HSE06+D3(BJ) predicts that a 2D sheet of HfZrV2Se8 [No. 12] (1 ML) has a net magnetization of 0.20 μB per atom.

HSE gives In_Si in Sc3SiC [No. 221] (1 in every 7 substituted) an electronic density of states near the Fermi level (within about 0.4 eV) of 0.354 states/eV per atom.

MS0 gives Li2SeI6 [R-3] a hole effective mass m_h* harmonically averaged over directions of 0.726 m_e.

DFT-LDA predicts that the (001) surface of SrNiGe2 [Cmcm] (8.3 Å film) has a work function φ of 3.55 eV.

r²SCAN gives ScAgTe2 [No. 113] a calculated widest gap in the density of states around E_F of 0.583 eV and a calculated electronic gap between occupied and empty levels of 0.583 eV.

rVV10 gives CrRh4(110) surface [No. 87] (thickness t = 12.6 Å) an electronic density of states near the Fermi level (within about 0.2 eV) of 1.334 states/eV per atom, a spin polarisation of the electronic states near the Fermi level of 14.40 % and a maximum local spin moment of 1.719 μB.

optB88-vdW gives Ba2In3Bi2(100) surface [No. 12] (thickness t = 5.8 Å) a calculated electronic band gap of 0.00 eV.

r²SCAN gives Zr2CrZn(110) surface [No. 123] (thickness t = 11.5 Å) a work function φ of 4.17 eV.

r2SCAN+SOC gives Sc4Pt2AuAg(11-20) surface [No. 166] (thickness t = 4.7 Å) an electronic density of states near the Fermi level (within about 0.2 eV) of 0.885 states/eV per atom.

HSEsol predicts that GaAl2PSb2(010) surface [No. 8] (thickness t = 10.5 Å) has a calculated electronic band gap of 1.23 eV.

HSE predicts that Ca2ZnNAs(010) surface [No. 11] (thickness t = 7.6 Å) has an E_surf of 0.99 J/m^2.

HSE gives MgCdHg2Te4(11-20) surface [No. 160] (thickness t = 11.5 Å) a calculated lowest direct band-gap energy E_dir of 1.587 eV.

PET-OMat-S (machine-learned potential) gives the (001) surface of LiUN2 [I41/amd] (13.8 Å film) an E_surf of 0.66 J/m^2.

HSE gives hexagonal YH3O3(0001) surface (thickness t = 3.5 Å) an E_surf of 0.14 J/m^2.

HSE gives a neutral As vacancy (next to 4 In) in In3AlP2As2 [P3m1] (32-atom cell) (remark: doubtful) a cell spin magnetic moment of 0.500 μB and a maximum local spin moment of 0.063 μB.

GGA-PBEsol gives a neutral Ga vacancy (12-fold site) in BaNi4Ga6 [P-6m2] (33-atom cell, from the pure elements) a formation energy of 1.69 eV.